Computed values

reaction Al(CH3)2Cl* → Al(CH3)2* + Cl* on Al-terminated θ-CuAl2(001) precovered with 15.7 Al per nm², in-plane cell area 1.46 nm² by optB88-vdW//rev-vdW-DF2 (remark: the same calculation in rev-vdW-DF2 missed its lab check on clean surfaces' barriers; the surface itself rearranges) → ETS − EIS, with the adsorbed reactant as initial state 0.28 eV, ETS − E(separately adsorbed products) 0.14 eV, energy of the activated complex relative to the reactant in the gas phase -0.97 eV, ΔΔE_TS (covered − clean, each vs. gas phase) 0.00 eV
hcp Ru(0001) on both sides of 7 H atoms per nm², bottom-up layer sequence, 0° between close-packed rows by r²SCAN (remark: an idealized interface) → q_Bader(H), interlayer average -0.23 e, d_min(H-Ru) 1.92 Å
diamond cubic Si (Fd-3m, no. 227), Ga on a lattice site, charge -1, atom: Si with 3 Si at 2.34 to 2.35 Å and 1 Ga at 2.38 Å, 2.4 Å from the defect by HSE06 ΔSCF on r2SCAN geometries (remark: such values missed their lab check; one k-point can split like atoms by about 0.3 eV; the frozen core may make Si's shifts 10 to 20% too large) → Si 2p BE shift vs. pristine crystal -0.74 eV
ZB Al0.75Sc0.25N containing 4.17% gadolinium (cation basis), fully relaxed Al34Sc12Gd2N48 supercell, one special quasi-random structure by r²SCAN (remark: not checked against measurements) → a-axis lattice constant 4.535 Å
perovskite-type BaTiO3 with 1 Ti and 1 vacancy, both on the Ba sublattice, per 8 formula units, lowest-energy configuration found, zero stress, space group Pm, pseudocubic axes with a ≤ b ≤ c by r2SCAN+rVV10 (remark: not checked against measurements; the cell is polar, so this may be a frozen ferroelectric's response; includes local shifts around the defects) → polarization estimated from nominal ionic charges 60.3 μC/cm2
reaction MoH2(EtCp)2(g) + 7 N2H4(g) → Mo(s) + 14 HCN(g) + 17 H2(g) by rev-vdW-DF2 (remark: this method missed its lab check, putting depositions too far uphill) → reaction energy without zero-point or thermal corrections 17.70 eV, reaction free energy ΔG(T = 200 °C, pi = 1 bar for each gas) -2.25 eV, reaction free energy ΔG(T = 300 °C, pi = 1 bar for each gas) -5.47 eV, reaction free energy ΔG(T = 400 °C, pi = 1 bar for each gas) -8.74 eV
gaseous BH2(PH3), name: dihydrido(phosphine)boron by ωB97X-D3(BJ) → zero point energy (ZPE) 1.263 eV, lowest vibrational frequency in the harmonic approximation 153 cm-1, maximum harmonic vibrational wavenumber 2716 cm-1
rhombohedral ZnInGaO4 (R3m, no. 160), substitutional Pt on the In site, ordered structure, charge state +1, phonon-carrier scattering neglected, defect concentration 1×10²⁰ cm⁻³, directionally averaged by r2SCAN + T-matrix and Boltzmann transport (remark: this method missed its lab check on dopants that give free carriers; the defect's scattering is probably a little low; the real, disordered material conducts heat much less well) → κ_lat at room temperature with the defect modeled as a pure force-constant perturbation 22.8 W/mK
an isolated pair of neutral K and Rb atoms, lowest electronic state found, relative to the separate atoms by scalar-relativistic Hartree-Fock (remark: not checked against measurements) → pair potential V(r) at r = 0.6 Å 757.5 eV, pair potential V(r) at r = 0.7 Å 481.0 eV, pair potential V(r) at r = 0.8 Å 321.7 eV, pair potential V(r) at r = 0.9 Å 218.7 eV, pair potential V(r) at r = 1 Å 148.9 eV, pair potential V(r) at r = 1.1 Å 104.8 eV
Si2H6 adsorbed on a free monolayer of MoS2, with one top S in 16 missing, coverage 0.72 per nm², intact by r2SCAN+rVV10 (remark: at best metastable, as a reacted form is lower in r2SCAN+rVV10) → smallest interatomic distance between non-bonded adsorbate Si and surface S atoms 3.62 Å, largest change in silicon-silicon bond length on adsorption 0.005 Å, largest adsorption-induced change in Si-H bond length 0.002 Å
trigonal SiO2 (P3_121, no. 152), trigonal α-quartz polymorph by PBEsol → cell parameter a 4.949 Å, c-axis lattice parameter 5.442 Å
a shorted capacitor of polar (Pca21) Hf0.5Zr0.5O2 (111) between Cu(111) electrodes, 6 cation planes thick, ordered alloy, fcc Cu strained to fit the film, abrupt single-domain model, polarization counted from cubic fluorite, planes counted from the interface that the polarization points away from by r2SCAN+rVV10 (remark: not checked against measurements; the electrode is strained by up to 5.7%) → layer-averaged cation Bader charge (cation layer 1) 2.62 e, layer-averaged cation Bader charge (cation layer 2) 2.68 e, layer-averaged cation Bader charge (cation layer 3) 2.68 e, layer-averaged cation Bader charge (cation layer 4) 2.68 e, layer-averaged cation Bader charge (cation layer 5) 2.68 e, layer-averaged cation Bader charge (cation layer 6) 2.57 e
cubic TiN (Fm-3m, no. 225), tensile loading in the [221] direction, uniaxial stress state by r²SCAN → interatomic distance of the most elongated Ti-N neighbor pair at 12.5% strain in tension 2.216 Å
amorphous In-Ga-O with In:Ga = 1:5, O atom (bonded to 1 In and 2 Ga; 3.09 Å from the defect) at an O vacancy holding one H (charge +1; as H on metal; the missing O was bonded to 3 Ga; nearest metals Ga at 2.0 Å, Ga at 2.2 Å, Ga at 2.7 Å, Ga at 3.0 Å and Ga at 3.3 Å) by r²SCAN (remark: not checked against measurements; a learned potential made the glass; includes a lasting rearrangement of the glass; without the cell's charged background, about 0.2 eV higher per unit of positive charge; with the core hole its sign may differ) → O 1s binding energy shift in the initial-state approximation, relative to the O mean in the pristine film -0.20 eV, initial-state contribution to the O 1s binding energy shift, referenced to the same atom with no defect present 0.05 eV
appearance of Cl⁺ from gaseous RuCl2(CO)2 under electron impact (co-products: RuCl(CO)2 + 2 e⁻) by PBE0-D3(BJ)//ωB97X-D3(BJ) (remark: not checked against measurements) → minimum energy thermochemically required for the reaction at 0 K 15.81 eV
hexagonal Mg3Pt (P6_3/mmc, no. 194), relaxed using the r2SCAN functional by LAK + Boltzmann transport with a constant mean free path (remark: the same calculation in r2SCAN missed its lab check; a component's sign depends on the scattering that is assumed) → ordinary RH (B ∥ a, B → 0, 295 K) -0.326 ×10⁻¹⁰ m³/C, weak-field ordinary Hall constant at 295 K for a c-axis field (positive if hole-like) 1.18 ×10⁻¹⁰ m³/C, direction-averaged ordinary low-field Hall coefficient RH at 295 K (negative for electrons) 0.174 ×10⁻¹⁰ m³/C